Q: What does RPBE//rev-vdW-DF2 give for the reaction Mo(PF3)6* → Mo(PF3)5* + PF3* on Mo(110) precovered with 3.4 I per nm² (1.75 nm² cell) (remark: the barrier may be too high, as the path starts above the reactants' lowest state; only an estimate, as no saddle converged; it binds differently on the clean surface; the clean surface's cell may differ in width; the clean surface's value is doubtful)?
A: The energy of the transition state less that on the clean surface, both relative to the gas is -0.50 eV.

Task: estimate the RPBE//rev-vdW-DF2 result for the surface step SiH₃CH₃* → CH₃* + SiH₃* on Si-terminated C54-TiSi₂(111) with a preadsorbed N(CH₃)₂ coverage of 3.7 nm⁻² (1.36 nm² surface supercell) (remark: the layer rearranges into a higher form than its reference, and a lower one may exist; it binds differently on the clean surface).
Answer: energy of the transition state less that on the clean surface, both relative to the gas 1.51 eV

Q: What does RPBE//rev-vdW-DF2 give for the reaction MoI4* → MoI3* + I* on Si-terminated Mo3Si(110) precovered with 7.4 Cl per nm² (1.35 nm² cell) (remark: the layer rearranges into a higher form than its reference, and a lower one may exist; it binds differently on the clean surface)?
A: The energy of the transition state less that on the clean surface, both relative to the gas is 2.61 eV.

Q: What does optB88-vdW//rev-vdW-DF2 give for the reaction RuCp2* → Ru(Cp)* + (Cp)* on Al-terminated RuAl(100) precovered with 22.3 Ru per nm² (1.61 nm² surface supercell) (remark: the same calculation in rev-vdW-DF2 missed its lab check on clean surfaces' barriers; the program warned about an electronic state; the search may have missed a lower arrangement of the layer; it binds differently on the clean surface; the clean surface's value is doubtful)?
A: The energy of the transition state less that on the clean surface, both relative to the gas is -6.60 eV.

Task: estimate the RPBE//rev-vdW-DF2 result for adsorbed SiH₃Cl → adsorbed SiH₃ + adsorbed Cl on Ni/Si-terminated NiSi(111) bearing 1.9 acac ligands per nm² (1.54 nm² cell, acac: acetylacetonate) (remark: the clean surface was searched harder than the layer; getting through the layer probably has a higher barrier; the clean surface's cell may differ in width; it binds differently on the clean surface).
Answer: energy of the transition state less that on the clean surface, both relative to the gas -0.10 eV

Task: estimate the optB88-vdW//rev-vdW-DF2 result for the reaction HCOOH* → CHOH* + O* on Ru(10-15) precovered with 1.2 dmpd per nm² (1.69 nm² cell, dmpd: 2,4-dimethylpentadienyl) (remark: the same calculation in rev-vdW-DF2 missed its lab check on clean surfaces' barriers; the clean surface was searched harder than the layer; the clean surface's cell may differ in width).
Answer: energy of the transition state less that on the clean surface, both relative to the gas 0.06 eV

Q: What does r2SCAN+rVV10//rev-vdW-DF2 give for the reaction AlI3* → AlI2* + I* on Al-terminated θ-CuAl2(001) precovered with 2.2 acac per nm² (1.83 nm² cell, acac: acetylacetonate) (remark: the same calculation in rev-vdW-DF2 missed its lab check on clean surfaces' barriers; the layer has a lower arrangement that the search missed; the surface itself rearranges; the layer rearranges into a higher form than its reference, and a lower one may exist; the clean surface's cell may differ in width; the clean surface's value is doubtful)?
A: The energy of the transition state less that on the clean surface, both relative to the gas is 0.81 eV.

Task: estimate the RPBE//rev-vdW-DF2 result for the bond-breaking step CF₃CHO* → CF₃CO* + H* on iodine-precovered iridium (111), 2.9 I nm⁻² (1.03 nm² surface supercell) (remark: only an estimate, as no saddle converged; the clean surface's value is doubtful).
Answer: energy of the transition state less that on the clean surface, both relative to the gas 0.00 eV

Q: What does r2SCAN+rVV10//rev-vdW-DF2 give for the CH₃OH* → CH₃* + OH* step on acac-precovered Rh(211) (1.7 acac nm⁻²) (1.78 nm² cell, acac: acetylacetonate) (remark: the same calculation in rev-vdW-DF2 missed its lab check on clean surfaces' barriers; the slab's lower magnetic state isn't used; the clean surface's cell may differ in width)?
A: The energy of the transition state less that on the clean surface, both relative to the gas is 0.00 eV.

Task: estimate the optB88-vdW//rev-vdW-DF2 result for the reaction Co(EtCp)2* → Co(EtCp)* + (EtCp)* on Si-terminated CoSi2(111) precovered with 4.7 I per nm² (1.49 nm² cell) (remark: the same calculation in rev-vdW-DF2 missed its lab check on clean surfaces' barriers; DFT didn't follow the whole path; the clean surface's value is doubtful).
Answer: energy of the transition state less that on the clean surface, both relative to the gas 0.50 eV

Task: estimate the RPBE//rev-vdW-DF2 result for Al(CH₃)Cl₂(ad) → Al(CH₃)Cl(ad) + Cl(ad) on Al/Co-terminated CoAl(110) precovered with 13.2 × 10¹⁴ Al atoms/cm² (0.91 nm² surface supercell) (remark: the saddle has no imaginary mode on a rigid slab; the clean surface was searched harder than the layer; a reactant or product has no intact minimum; the clean surface's value is doubtful; further bonds break past the saddle).
Answer: energy of the transition state less that on the clean surface, both relative to the gas -0.06 eV

Q: What does rev-vdW-DF2 give for the reaction AlH3(N(CH3)3)* → AlH2(N(CH3)3)* + H* on Al-terminated Al3Ti(110) precovered with 3.6 N(CH3)2 per nm² (1.4 nm² cell) (remark: this method missed its lab check on clean surfaces' barriers; the layer rearranges into a higher form than its reference, and a lower one may exist; it binds differently on the clean surface)?
A: The energy of the transition state less that on the clean surface, both relative to the gas is 1.24 eV.